A neutral Sb-on-As antisite (Sb_{As}) (site 2 of 3) in AlIn5As3Sb3 [P3m1] (36-atom simulation cell) was studied in HSE06, where its calculated gap between the highest occupied and lowest unoccupied levels equals 0.045 eV.